First-principles data

## monoclinic Si2O4N (Cm, #8)
DFT-r2SCAN results
density: 2.07 g/cm³
cohesive energy: 6.22 eV/atom